## Y3Ag4InS8 (space group R-3m)
r2SCAN+rVV10 results
S 3p electron count per atom (filled states): 4.8
S 3p-band center vs. VBM (occupied states): -2.70 eV

## Sc4P2SeS (space group I-4m2)
r2SCAN results
S 3p electron count per atom (filled states): 4.8
occupied S 3p band center relative to the Fermi level: -5.12 eV